- GaN(10-10), with one F on each top Ga and one H on each top N, surface Ga atom (bonded to F and 3 N; 1.6 Å below the surface's top heavy atom; one of 6 alike): r2SCAN+rVV10 interatomic distance between bonded Ga and F atoms 1.77 angstrom, interatomic distance between bonded Ga and N atoms 1.94 angstrom